We ran r2SCAN+U on rhombohedral Ag3 Cl6 Ni1 [R3̄, #148] and found that its Ag 4d projected DOS at the Fermi level (states/eV per Ag atom) is 0.52, its Ni 3d projected DOS at the Fermi level (states/eV per Ni atom) is 0.052 and its Cl 3p projected DOS at the Fermi level (states/eV per Cl atom) is 0.36.

When monoclinic Bi2 Pm1 S6 Tl3 [C2/m, #12] is calculated with r2SCAN+rVV10, the average volume per atom is 26.9 Å³/atom.